Relaxed structures from a DFT study of SiH3 adsorbed on Ru(10-15) precovered with 8.9 O per nm²

They can include metastable forms and reference structures, such as a clean host or a free molecule. Learned potentials proposed many of the starting structures, and made any amorphous part.

A slab (H3O12Ru80Si), relaxed in rev-vdW-DF2 with the first 40 atoms held:
96
Lattice="12.5651 0 0 -1.1695 10.7792 0 0 0 22.5" pbc="T T F"
Ru 6.883 0.747 6
Ru 6.591 3.442 6
Ru 6.299 6.136 6
Ru 6.006 8.831 6
Ru 0.308 0.034 6.134
Ru 0.016 2.728 6.134
Ru -0.276 5.423 6.134
Ru -0.569 8.118 6.134
Ru 4.544 1.856 6.804
Ru 4.252 4.551 6.804
Ru 3.96 7.246 6.804
Ru 3.667 9.941 6.804
Ru 10.535 1.143 6.937
Ru 10.242 3.838 6.937
Ru 9.95 6.533 6.937
Ru 9.657 9.227 6.937
Ru 2.498 0.271 7.607
Ru 2.205 2.966 7.607
Ru 1.913 5.661 7.607
Ru 1.621 8.355 7.607
Ru 8.196 2.252 7.741
Ru 7.903 4.947 7.741
Ru 7.611 7.642 7.741
Ru 7.318 10.337 7.741
Ru 0.159 1.381 8.411
Ru -0.134 4.075 8.411
Ru -0.426 6.77 8.411
Ru -0.718 9.465 8.411
Ru 6.149 0.667 8.544
Ru 5.857 3.362 8.544
Ru 5.564 6.057 8.544
Ru 5.272 8.752 8.544
Ru 10.385 2.49 9.214
Ru 10.092 5.185 9.214
Ru 9.8 7.88 9.214
Ru 9.508 10.574 9.214
Ru 3.81 1.777 9.348
Ru 3.518 4.471 9.348
Ru 3.225 7.166 9.348
Ru 2.933 9.861 9.348
Ru 8.354 0.905 9.975
Ru 8.054 3.594 9.998
Ru 7.753 6.296 9.98
Ru 7.483 8.995 10.012
Ru 1.781 0.213 10.123
Ru 1.467 2.881 10.119
Ru 1.199 5.59 10.148
Ru 0.891 8.261 10.106
Ru 5.987 2.007 10.81
Ru 5.642 4.7 10.839
Ru 5.376 7.415 10.816
Ru 5.102 10.099 10.785
Ru 11.978 1.304 10.917
Ru 11.675 3.993 10.936
Ru 11.384 6.688 10.894
Ru 11.097 9.38 10.934
Ru 3.944 0.419 11.602
Ru 3.673 3.137 11.618
Ru 3.358 5.833 11.585
Ru 3.061 8.489 11.616
Ru 9.693 2.413 11.821
Ru 9.408 5.112 11.815
Ru 9.113 7.801 11.814
Ru 8.808 10.499 11.81
Ru 0.747 9.654 12.349
Ru 1.574 1.452 12.434
Ru 1.304 4.287 12.437
Ru 0.971 6.936 12.39
Ru 7.245 3.533 12.494
Ru 6.944 6.208 12.476
Ru 6.61 8.88 12.538
Ru 7.498 0.804 12.58
O 9.385 1.016 13.22
Ru 11.92 2.654 13.211
O 2.578 2.989 13.247
O 9.047 3.713 13.233
Ru 11.633 5.366 13.188
O 8.764 6.404 13.231
Ru 11.342 8.12 13.212
O 8.414 9.084 13.214
Ru 11.048 10.656 13.203
Ru 5.38 1.911 13.335
Ru 4.745 7.384 13.334
Ru 5.078 4.634 13.386
Ru 4.47 10.071 13.362
Si 2.428 8.777 13.941
H 1.08 9.869 14.007
O 0.53 1.382 14.191
O 0.246 4.136 14.183
O -0.003 6.832 14.172
O 6.632 0.673 14.412
O 4.732 6.089 14.649
O 11.073 9.368 14.63
O 5.156 3.225 14.674
H 3.334 9.997 14.677
H 2.117 8.041 15.198

A slab (H3O12Ru80Si), relaxed in rev-vdW-DF2 with the first 40 atoms held:
96
Lattice="12.5651 0 0 -1.1695 10.7792 0 0 0 22.5" pbc="T T F"
Ru 6.883 0.747 6
Ru 6.591 3.442 6
Ru 6.299 6.136 6
Ru 6.006 8.831 6
Ru 0.308 0.034 6.134
Ru 0.016 2.728 6.134
Ru -0.276 5.423 6.134
Ru -0.569 8.118 6.134
Ru 4.544 1.856 6.804
Ru 4.252 4.551 6.804
Ru 3.96 7.246 6.804
Ru 3.667 9.941 6.804
Ru 10.535 1.143 6.937
Ru 10.242 3.838 6.937
Ru 9.95 6.533 6.937
Ru 9.657 9.227 6.937
Ru 2.498 0.271 7.607
Ru 2.205 2.966 7.607
Ru 1.913 5.661 7.607
Ru 1.621 8.355 7.607
Ru 8.196 2.252 7.741
Ru 7.903 4.947 7.741
Ru 7.611 7.642 7.741
Ru 7.318 10.337 7.741
Ru 0.159 1.381 8.411
Ru -0.134 4.075 8.411
Ru -0.426 6.77 8.411
Ru -0.718 9.465 8.411
Ru 6.149 0.667 8.544
Ru 5.857 3.362 8.544
Ru 5.564 6.057 8.544
Ru 5.272 8.752 8.544
Ru 10.385 2.49 9.214
Ru 10.092 5.185 9.214
Ru 9.8 7.88 9.214
Ru 9.508 10.574 9.214
Ru 3.81 1.777 9.348
Ru 3.518 4.471 9.348
Ru 3.225 7.166 9.348
Ru 2.933 9.861 9.348
Ru 8.351 0.906 9.979
Ru 8.046 3.591 9.992
Ru 7.769 6.297 9.999
Ru 7.481 8.996 10.011
Ru 1.777 0.2 10.134
Ru 1.466 2.882 10.12
Ru 1.181 5.585 10.131
Ru 0.874 8.262 10.094
Ru 5.983 2.004 10.814
Ru 5.646 4.694 10.837
Ru 5.371 7.416 10.815
Ru 5.105 10.1 10.784
Ru 11.98 1.308 10.924
Ru 11.685 3.983 10.927
Ru 11.402 6.697 10.926
Ru 11.085 9.39 10.922
Ru 3.939 0.413 11.602
Ru 3.667 3.141 11.622
Ru 3.35 5.827 11.576
Ru 3.059 8.494 11.611
Ru 9.704 2.413 11.823
Ru 9.408 5.11 11.807
Ru 9.104 7.799 11.812
Ru 8.815 10.499 11.812
Ru 1.023 6.934 12.318
Ru 1.582 1.456 12.429
Ru 1.266 4.336 12.444
Ru 0.707 9.617 12.378
Ru 7.254 3.53 12.492
Ru 6.919 6.204 12.489
Ru 6.604 8.879 12.543
Ru 7.486 0.798 12.587
O 9.375 1.013 13.217
Ru 11.927 2.659 13.228
O 2.55 3.019 13.241
O 9.066 3.714 13.229
Ru 11.647 5.467 13.226
O 8.718 6.397 13.218
O 8.409 9.082 13.208
Ru 11.05 10.648 13.213
Ru 5.375 1.913 13.339
Ru 4.733 7.38 13.328
Ru 11.349 8.028 13.275
Ru 5.075 4.618 13.387
Ru 4.455 10.058 13.367
Si 2.393 8.771 13.938
H 1.058 9.887 14.023
O 0.538 1.377 14.185
O 0.235 4.151 14.197
O 6.613 0.664 14.416
O 4.697 6.077 14.635
O 10.953 9.417 14.614
O 5.162 3.219 14.686
O 11.43 6.655 14.66
H 3.347 9.919 14.714
H 2.05 7.987 15.162

A slab (H3O12Ru80Si), relaxed in rev-vdW-DF2 with the first 40 atoms held:
96
Lattice="12.5651 0 0 -1.1695 10.7792 0 0 0 22.5" pbc="T T F"
Ru 6.883 0.747 6
Ru 6.591 3.442 6
Ru 6.299 6.136 6
Ru 6.006 8.831 6
Ru 0.308 0.034 6.134
Ru 0.016 2.728 6.134
Ru -0.276 5.423 6.134
Ru -0.569 8.118 6.134
Ru 4.544 1.856 6.804
Ru 4.252 4.551 6.804
Ru 3.96 7.246 6.804
Ru 3.667 9.941 6.804
Ru 10.535 1.143 6.937
Ru 10.242 3.838 6.937
Ru 9.95 6.533 6.937
Ru 9.657 9.227 6.937
Ru 2.498 0.271 7.607
Ru 2.205 2.966 7.607
Ru 1.913 5.661 7.607
Ru 1.621 8.355 7.607
Ru 8.196 2.252 7.741
Ru 7.903 4.947 7.741
Ru 7.611 7.642 7.741
Ru 7.318 10.337 7.741
Ru 0.159 1.381 8.411
Ru -0.134 4.075 8.411
Ru -0.426 6.77 8.411
Ru -0.718 9.465 8.411
Ru 6.149 0.667 8.544
Ru 5.857 3.362 8.544
Ru 5.564 6.057 8.544
Ru 5.272 8.752 8.544
Ru 10.385 2.49 9.214
Ru 10.092 5.185 9.214
Ru 9.8 7.88 9.214
Ru 9.508 10.574 9.214
Ru 3.81 1.777 9.348
Ru 3.518 4.471 9.348
Ru 3.225 7.166 9.348
Ru 2.933 9.861 9.348
Ru 8.347 0.906 9.974
Ru 8.039 3.592 9.993
Ru 7.781 6.297 10.019
Ru 7.473 9.004 10.013
Ru 1.782 0.212 10.128
Ru 1.46 2.886 10.12
Ru 0.897 8.261 10.115
Ru 1.204 5.591 10.153
Ru 5.991 2.014 10.818
Ru 5.659 4.702 10.844
Ru 5.389 7.412 10.797
Ru 5.115 10.091 10.801
Ru 11.977 1.303 10.917
Ru 11.678 3.982 10.931
Ru 11.36 6.68 10.896
Ru 11.111 9.389 10.93
Ru 3.944 0.419 11.605
Ru 3.657 3.136 11.623
Ru 3.346 5.838 11.602
Ru 3.053 8.497 11.606
Ru 9.127 7.759 11.743
Ru 9.689 2.408 11.828
Ru 9.364 5.162 11.77
Ru 8.81 10.519 11.802
Ru 1.576 1.451 12.443
Ru 1.29 4.291 12.434
Ru 0.953 6.933 12.399
Ru 0.757 9.645 12.35
Ru 7.25 3.572 12.499
Ru 6.997 6.185 12.513
Ru 7.505 0.785 12.588
Ru 6.671 8.875 12.559
Ru 11.909 2.64 13.204
O 9.063 3.808 13.22
Ru 11.577 5.392 13.177
Ru 11.307 8.112 13.222
O 8.539 9.047 13.159
Ru 11.052 10.661 13.206
O 9.375 1.024 13.25
Ru 5.384 1.897 13.335
O 2.56 2.994 13.254
Ru 5.005 4.625 13.381
Ru 4.646 7.353 13.353
Ru 4.442 10.093 13.353
O 6.579 7.441 13.974
Si 2.467 8.666 13.967
H 1.119 9.816 13.993
O 0.532 1.39 14.197
O 0.197 4.151 14.156
O -0.04 6.829 14.176
O 6.623 0.667 14.416
O 4.339 5.931 14.585
O 11.116 9.377 14.632
H 3.298 9.987 14.649
O 5.109 3.194 14.658
H 2.056 8.061 15.264

A slab (O12Ru80), relaxed in rev-vdW-DF2 with the first 40 atoms held:
92
Lattice="12.5651 0 0 -1.1695 10.7792 0 0 0 22.5" pbc="T T F"
Ru 6.883 0.747 6
Ru 6.591 3.442 6
Ru 6.299 6.136 6
Ru 6.006 8.831 6
Ru 0.308 0.034 6.134
Ru 0.016 2.728 6.134
Ru -0.276 5.423 6.134
Ru -0.569 8.118 6.134
Ru 4.544 1.856 6.804
Ru 4.252 4.551 6.804
Ru 3.96 7.246 6.804
Ru 3.667 9.941 6.804
Ru 10.535 1.143 6.937
Ru 10.242 3.838 6.937
Ru 9.95 6.533 6.937
Ru 9.657 9.227 6.937
Ru 2.498 0.271 7.607
Ru 2.205 2.966 7.607
Ru 1.913 5.661 7.607
Ru 1.621 8.355 7.607
Ru 8.196 2.252 7.741
Ru 7.903 4.947 7.741
Ru 7.611 7.642 7.741
Ru 7.318 10.337 7.741
Ru 0.159 1.381 8.411
Ru -0.134 4.075 8.411
Ru -0.426 6.77 8.411
Ru -0.718 9.465 8.411
Ru 6.149 0.667 8.544
Ru 5.857 3.362 8.544
Ru 5.564 6.057 8.544
Ru 5.272 8.752 8.544
Ru 10.385 2.49 9.214
Ru 10.092 5.185 9.214
Ru 9.8 7.88 9.214
Ru 9.508 10.574 9.214
Ru 3.81 1.777 9.348
Ru 3.518 4.471 9.348
Ru 3.225 7.166 9.348
Ru 2.933 9.861 9.348
Ru 8.35 0.904 9.984
Ru 8.052 3.595 10
Ru 7.75 6.296 9.987
Ru 7.487 8.994 10.006
Ru 1.772 0.201 10.126
Ru 1.467 2.879 10.115
Ru 1.199 5.588 10.149
Ru 0.891 8.273 10.11
Ru 5.992 2.009 10.812
Ru 5.64 4.702 10.845
Ru 5.383 7.416 10.815
Ru 5.118 10.098 10.773
Ru 11.981 1.309 10.92
Ru 11.679 3.993 10.942
Ru 11.386 6.684 10.898
Ru 11.108 9.379 10.936
Ru 3.936 0.415 11.607
Ru 3.676 3.135 11.612
Ru 3.357 5.843 11.581
Ru 3.026 8.483 11.63
Ru 9.691 2.407 11.827
Ru 9.414 5.113 11.818
Ru 9.119 7.803 11.82
Ru 8.807 10.496 11.821
Ru 0.79 9.637 12.285
Ru 1.588 1.431 12.443
Ru 1.316 4.28 12.432
Ru 1.007 6.954 12.367
Ru 7.241 3.532 12.498
Ru 6.929 6.203 12.495
Ru 6.611 8.886 12.525
Ru 7.482 0.789 12.616
O 9.366 1.014 13.226
Ru 11.928 2.644 13.214
O 2.587 2.977 13.243
O 9.042 3.711 13.232
Ru 11.652 5.373 13.187
O 8.756 6.401 13.228
Ru 11.388 8.127 13.212
O 8.42 9.079 13.222
Ru 4.428 10.034 13.232
Ru 11.085 10.647 13.21
Ru 5.364 1.893 13.337
Ru 4.706 7.409 13.315
Ru 5.068 4.618 13.396
O 0.074 6.839 14.138
O 0.544 1.388 14.196
O 0.26 4.133 14.171
O 6.496 0.562 14.421
O 4.644 6.117 14.607
O 11.235 9.38 14.639
O 5.158 3.22 14.68
